At the WC level, CdInPSe (space group R3m) (remark: doubtful: it includes the strain energy of another functional's geometry) shows an enthalpy of formation of -0.4 eV atom⁻¹.

At the MACE-MPA-0 (machine-learned potential) level, SrPbZnO2ICl (space group Cm) shows an enthalpy of formation of -1.8 eV atom⁻¹.